Computed values

DFT-r2SCAN run on BaCu₃O₄ [Cmmm] finished: G = 41 GPa, elastic modulus (E) = 106 GPa
DFT-r2SCAN run on Mg₂NbN₃ [Cmc2₁] finished: G = 52 GPa, elastic modulus (E) = 137 GPa
Boltzmann equation in r2SCAN+rVV10 run on Sc₂GeTe₄ [C2/m], temperature: 300 finished: orientation-averaged phonon thermal conductivity at room temperature from r²SCAN Boltzmann transport calculations = 1.45 W m⁻¹ K⁻¹, smallest eigenvalue of the κL tensor at room temperature (r2SCAN-BTE) = 1.06 W m⁻¹ K⁻¹, ratio of maximum to minimum directional lattice thermal conductivity at room temperature from the Boltzmann transport equation with the r2SCAN functional = 1.80, r2SCAN BTE mode-averaged phonon linewidth normalized by frequency at room temperature = 4.14 %, relative coherence contribution to the lattice thermal conductivity at room temperature (BTE, r2SCAN) = 12.07 %
DFT-r2SCAN run on Tb₄Se₅ [I4/m] finished: defect-free London length λL calculated with r2SCAN, including the spin-orbit correction if any = 59 nm, ξ0 (clean limit, r2SCAN + any SOC correction) = 6160 nm, electron–phonon coupling constant times mean square phonon energy (r2SCAN, including any spin–orbit correction) = 79 meV², logarithmic average phonon frequency ω_log in r2SCAN, including any spin-orbit correction = 12.7 meV
DFT-PBEsol run on (131) Ca₃Au₂Bi₂ surface [Cmmm] finished: work function = 3.49 eV
a thermal average over PBEsol's bands (fitted to HSE06's) run on MgCd₄S₅ [I4̄] finished: conduction-band conductivity mass m*σ based on HSE06 band energies = 0.213 m0
DFT-r2SCAN run on (112̄0) Ba₃SeO₆ surface [R3̄] finished: valence band maximum below the vacuum level = 5.27 eV
r2SCAN+U, with HSE06's ε∞ run on Li3V5O10 [P-1] finished: highest Γ-point phonon frequency including LO–TO splitting = 847 cm⁻¹, refractive index for light polarised along the slowest principal axis = 2.27